| crystal | symmetry | theory | heat of formation [eV per atom] |
|---|---|---|---|
| BiAg5Ba2S6 | C2/m | r2SCAN meta-GGA | -0.88 |
| YNi4In6 | I-42m | r2SCAN meta-GGA | -0.34 |
| Pb2TlCl5 | P2_1/c | r2SCAN+rVV10 | -1.42 |
| IrRh6Mg | Fm-3m | r2SCAN meta-GGA | -0.18 |
| Sr2Pd6CuSi | C2/m | r2SCAN meta-GGA | -0.53 |
| PaAc2Cs2Se6 | C2/m | r2SCAN+rVV10 | -1.96 |
| Sc2Co3Al | P63/mmc | r2SCAN meta-GGA | -0.38 |
| RhSr2TeO6 | C2/m | r2SCAN meta-GGA | -1.94 |
| C11H19ClN2Pd | P-1 | r2SCAN+rVV10 | -0.15 |
| VTlK2Te4 | I-42m | r2SCAN+rVV10 | -0.71 |
| IrAg3Cl2F6 | C2/m | r2SCAN meta-GGA | -1.30 |
| AuTi4C2P | P-6m2 | r2SCAN meta-GGA | -0.92 |
| SrNpP2O8 | Cmce | r2SCAN meta-GGA | -3.06 |
| Al2Ni9Ta | P4/mmm | r2SCAN meta-GGA | -0.42 |
| GaAgNaCl5 | C2/c | r2SCAN+rVV10 | -1.37 |
| C20H11NO2 | C2/c | r2SCAN+rVV10 | -0.07 |
| VMgSi2O6 | C2/c | r2SCAN+U | -2.93 |
| Zn3AuCu3 | P-1 | r2SCAN meta-GGA | -0.10 |
| PmErIn2Te4 | P2/m | r2SCAN+rVV10 | -1.13 |
| C26H10F8 | P-1 | r2SCAN+rVV10 | -0.33 |
| ZrTiAl | P63/mmc | r2SCAN meta-GGA | -0.36 |
| SnEuSbO6 | P312 | r2SCAN meta-GGA | -2.15 |
| Zn2Au2Ba3 | Immm | r2SCAN meta-GGA | -0.54 |
| Zr6Ni16Al7 | Fm-3m | r2SCAN meta-GGA | -0.62 |